dissociative electron attachment to gas-phase CHF2OCH3 yielding H⁻ and CHF2OCH2, parent molecule: difluoromethyl methyl ether by CCSD(T)//ωB97X-D3(BJ) (remark: not checked against measurements) => thermodynamic threshold (T = 0 K) 3.53 eV
the gas-phase dissociative electron attachment e⁻ + Nb(NtBu)F3 → Nb(NtBu)F2⁻ + F by B2GP-PLYP-D3(BJ)//ωB97X-D3(BJ) (remark: not checked against measurements) => thermodynamic threshold (T = 0 K) 5.00 eV
the gas-phase dissociative ionization e⁻ + Al(SiH3)Cl2 → Al(SiH3)Cl⁺ + Cl + 2 e⁻ by CCSD(T)//ωB97X-D3(BJ) (remark: not checked against measurements) => thermodynamic threshold (T = 0 K) 11.80 eV
ion-pair dissociation of gaseous Sr(O2CH) into Sr⁺ and O2CH⁻ by electron impact by ωB97M-V//ωB97X-D3(BJ) (remark: not checked against measurements) => thermodynamic threshold (T = 0 K) 6.92 eV
dissociative electron attachment to gas-phase WF3 yielding F⁻ and WF2 by r2SCAN-D4//ωB97X-D3(BJ) (remark: not checked against measurements; a ground state's spin is unsure) => thermodynamic threshold (T = 0 K) 2.46 eV
gas-phase dipolar dissociation e⁻ + TaCl → Ta⁺ + Cl⁻ + e⁻ by r2SCAN-D4//ωB97X-D3(BJ) (remark: not checked against measurements; includes a large, rough spin-orbit shift; a ground state's spin is unsure; an atom's spin-orbit lowering may be too small) => thermodynamic threshold (T = 0 K) 8.12 eV
gas-phase dissociative ionization e⁻ + W(NtBu)2(NMe2) → W(NtBu)2 + NMe2⁺ + 2 e⁻ by r2SCAN-D4//ωB97X-D3(BJ) (remark: not checked against measurements; a ground state's spin is unsure; the ion is taken intact, though it has a lower isomer) => thermodynamic threshold (T = 0 K) 12.48 eV
gas-phase dissociative ionization e⁻ + GaMe2(OH2) → GaMe2⁺ + H2O + 2 e⁻ by r2SCAN-D4//ωB97X-D3(BJ) (remark: not checked against measurements) => thermodynamic threshold (T = 0 K) 6.34 eV
dissociative electron attachment to gas-phase Si(CF3)Cl forming CF3⁻ and SiCl by PBE0-D3(BJ)//ωB97X-D3(BJ) (remark: not checked against measurements) => thermodynamic threshold (T = 0 K) 1.24 eV
gas-phase dissociative ionization e⁻ + MoOCl(NEt2) → MoOCl + NEt2⁺ (rearranged) + 2 e⁻ by B2GP-PLYP-D3(BJ)//ωB97X-D3(BJ) (remark: not checked against measurements; a ground state's spin is unsure) => thermodynamic threshold (T = 0 K) 8.59 eV
Sb–Cl bond cleavage on electron attachment to gas-phase SbCl giving Cl⁻ and neutral Sb by r2SCAN-D4//ωB97X-D3(BJ) (remark: not checked against measurements) => thermodynamic threshold (T = 0 K) -0.35 eV
the gas-phase dissociative ionization e⁻ + PH(NHMe)2 → PH(NHMe) + NHMe⁺ (rearranged) + 2 e⁻ by PBE0-D3(BJ)//ωB97X-D3(BJ) (remark: not checked against measurements) => thermodynamic threshold (T = 0 K) 9.10 eV